Simulation summary

We ran r2SCAN+rVV10//rev-vdW-DF2 on RhF6* + AlI3* → RhF5* + AlFI3* on RhAl(110) (Al/Rh termination) (remark: the same calculation in rev-vdW-DF2 missed its lab check; no saddle, as the path falls straight to the products; further bonds break past the saddle; the top lies below the separated reactants or products) and found that its maximum energy along the proposed reaction path, relative to the separately adsorbed reactants is -1.75 eV.